the Σ5 (210)[001] symmetric tilt coincidence-site-lattice boundary in CsCl-type NiAl with Cu occupying the Al site (one solute atom per 0.73 nm²) was studied in DFT (PBEsol) (remark: not checked against measurements), where its segregation energy from a substitutional site in bulk NiAl (negative if bound) (most stable site) equals -0.08 eV.

Within r2SCAN+rVV10, Cu in place of Ni at the NiAl(110)/2L graphene coincidence interface (one solute atom per 1.04 nm², matched at 9:20 surface cells, rotated by 30°, graphene strained by 0.8% and -1.2%) (remark: not checked against measurements; an idealized interface, with no sites tried inside the graphene) is found to have a segregation energy from a substitutional site in bulk NiAl (negative if bound) (most stable site) of -0.38 eV.

Within DFT (r2SCAN), Mn substituting for Al at the NiAl(110)/Si-terminated 3C-SiC(111) coincidence interface (one solute atom per 1.16 nm², matched at 10:14 surface cells, rotated by 10.9°, SiC strained by 1.4% and -0.6%) (remark: not checked against measurements; an idealized interface, with no sites tried inside the SiC) is found to have a segregation energy from a substitutional site in bulk NiAl (negative if bound) (most stable site) of -0.25 eV.

Within DFT (r2SCAN), the Mo_Al substitutional defect at the coincidence interface between NiAl(110) and O-terminated SiO<sub>2</sub>(0001) (α-quartz) (substituting on the most compressed Al site, one solute atom per 1.74 nm², matched at 15:8 surface cells, rotated by 30°, SiO2 strained by 2.9% and 0.8%) (remark: not checked against measurements; an idealized interface, with no sites tried inside the SiO2; the partner has distorted) is found to have a segregation energy from a substitutional site in bulk NiAl (negative if bound) of 1.27 eV.